Within PBEsol, the (110) surface plane of ordered Zr$_{0.5}$Ti$_{0.5}$Si$_2$ [F222] (6.4 Å slab) is found to have a WF of 4.13 eV. An atomically thin sheet of TiSTe [P3m1] (1L) was studied in LDA, where its WF equals 5.29 eV. Within r²SCAN, a film, in (110) orientation, of intermetallic NaTl (thickness ≈ 8 Å, Pb substituted for the outermost Na) is found to have a WF of 3.77 eV. The (001) surface plane of iron cobalt selenide FeCo$_2$Se$_4$ [C2/m] (16.1 Å slab) was studied in PBE, where its WF equals 4.91 eV.